First-principles data

Sn<sub>3</sub>NiBa (space group I4mm, no. 107), crystal structure from r2SCAN / DFT (PBEsol) / product ρλ of resistivity and mean free path (constant mean free path, along a) 17.6 ×10⁻¹⁶ Ω m² / product ρλ of resistivity and mean free path (constant mean free path, along c) 24.9 ×10⁻¹⁶ Ω m² / product ρλ of resistivity and mean free path (constant mean free path, from the conductivity's mean over directions) 19.5 ×10⁻¹⁶ Ω m²